{"compound": "the gas-phase reaction LaCp2Cl → LaCp2 + Cl", "method": "ωB97M(2)//PBE0-D3(BJ)", "remark": "not checked against measurements", "bond dissociation enthalpy at 298 K [kJ/mol]": 521.0}
{"compound": "gas-phase reaction YPhCl2 → YCl2 + Ph", "method": "r2SCAN-D4//PBE0-D3(BJ)", "remark": "not checked against measurements", "bond dissociation enthalpy at 298 K [kJ/mol]": 314.5}
{"compound": "gas-phase reaction Ga(tBu)3 → Ga(tBu)2 + tBu", "method": "r2SCAN-D4//PBE0-D3(BJ)", "remark": "not checked against measurements", "bond dissociation enthalpy at 298 K [kJ/mol]": 214.3}
{"compound": "gas-phase reaction Cu(acac)(py) → Cu(acac) + pyridine", "system": "acac: acetylacetonato, py: pyridine", "method": "PBE0-D3(BJ)", "remark": "this method missed its lab check", "bond dissociation enthalpy at 298 K [kJ/mol]": 130.6, "reaction entropy at 298 K and 1 bar [J/(mol K)]": 158}
{"compound": "the gas-phase reaction BH3(NCMe) → BH3 + MeCN", "system": "NCMe: acetonitrile", "method": "r2SCAN-D4//PBE0-D3(BJ)", "remark": "this method missed its lab check", "bond dissociation enthalpy at 298 K [kJ/mol]": 108.4}
{"compound": "gas-phase reaction Zn(acac)2 → Zn(acac) + acac", "system": "acac: acetylacetonato", "method": "PBE0-D3(BJ)", "remark": "not checked against measurements", "bond dissociation enthalpy at 298 K [kJ/mol]": 405.3, "reaction entropy at 298 K and 1 bar [J/(mol K)]": 217}
{"compound": "gas-phase reaction BeH2 → BeH + H", "method": "r2SCAN-D4//PBE0-D3(BJ)", "remark": "not checked against measurements", "bond dissociation enthalpy at 298 K [kJ/mol]": 372.7}
{"compound": "the gas-phase reaction Ni(CO)3(NH3) → Ni(CO)3 + NH3", "method": "CCSD(T)//PBE0-D3(BJ)", "remark": "the program warned about an electronic state", "bond dissociation enthalpy at 298 K [kJ/mol]": 74.4}
{"compound": "the gas-phase reaction LaHCl2 → LaCl2 + H", "method": "ωB97M(2)//PBE0-D3(BJ)", "remark": "not checked against measurements", "bond dissociation enthalpy at 298 K [kJ/mol]": 284.6}
{"compound": "gas-phase reaction MoF5(NEt2) → MoF5 + NEt2", "method": "ωB97M(2)//PBE0-D3(BJ)", "remark": "not checked against measurements", "bond dissociation enthalpy at 298 K [kJ/mol]": 220.4}
{"compound": "gas-phase reaction ZnCl2(NCMe) → ZnCl2 + MeCN", "system": "NCMe: acetonitrile", "method": "CCSD(T)//PBE0-D3(BJ)", "remark": "not checked against measurements", "bond dissociation enthalpy at 298 K [kJ/mol]": 61.9}
{"compound": "gas-phase reaction SnH3(iBu) → SnH3 + iBu", "method": "ωB97M-V//PBE0-D3(BJ)", "bond dissociation enthalpy at 298 K [kJ/mol]": 273.6, "Gibbs energy of reaction at 298 K and 1 bar [kJ/mol]": 223, "Gibbs energy of reaction at 500 K and 1 bar [kJ/mol]": 187, "Gibbs energy of reaction at 700 K and 1 bar [kJ/mol]": 152}